HSE06 predicts that a Cr-for-La substitution in hexagonal La2O3 (charge -1, spin 2, about C1 symmetry, nucleus: O with 3 La at 2.27 to 2.34 Å, 3.29 Å from the atom with the most spin) has a principal ¹⁷O hyperfine value (smallest in size) of -1.04 MHz, a principal ¹⁷O hyperfine value (middle in size) of -1.04 MHz, a principal ¹⁷O hyperfine value (largest in size) of -2.50 MHz and a core-polarization part of the isotropic ¹⁷O hyperfine coupling of 0.20 MHz.
HSE06 gives a Li-for-Ga substitution in β-Ga2O3 in C2/m, #12 (charge 0, spin 1, on the Ga site with 4 O at a mean 1.84 Å, about C1 symmetry, nucleus: O with 2 Ga at 1.89 to 2.01 Å and 1 Li at 1.94 Å, 2.98 Å from the atom with the most spin) a principal ¹⁷O hyperfine value (smallest in size) of 33.6 MHz, a principal ¹⁷O hyperfine value (middle in size) of 34.3 MHz, a principal ¹⁷O hyperfine value (largest in size) of -156 MHz and a core-polarization part of the isotropic ¹⁷O hyperfine coupling of 54.3 MHz.
HSE06 predicts that a Tc-for-Ge substitution in rutile GeO2 in P4_2/mnm, #136 (charge 0, spin 3/2, about D2h symmetry, nucleus: O with 2 Ge at 1.86 Å and 1 Tc at 1.98 Å, 1.98 Å from the atom with the most spin, mean of 2 alike) has a principal ¹⁷O hyperfine value (smallest in size) of -3.12 MHz, a principal ¹⁷O hyperfine value (middle in size) of 3.45 MHz, a principal ¹⁷O hyperfine value (largest in size) of 5.15 MHz and a core-polarization part of the isotropic ¹⁷O hyperfine coupling of 1.91 MHz.
HSE06 gives a complex of a Zr-for-Hf substitution and a Zr-for-Hf substitution in m-HfO2 (charge -1, spin 1/2, about C1 symmetry, nucleus: O with 2 Hf at 2.11 to 2.25 Å and 2 Zr at 2.15 to 2.21 Å, 2.21 Å from the atom with the most spin) a principal ¹⁷O hyperfine value (smallest in size) of 5.80 MHz, a principal ¹⁷O hyperfine value (middle in size) of 7.96 MHz, a principal ¹⁷O hyperfine value (largest in size) of -11.6 MHz and a core-polarization part of the isotropic ¹⁷O hyperfine coupling of 2.99 MHz.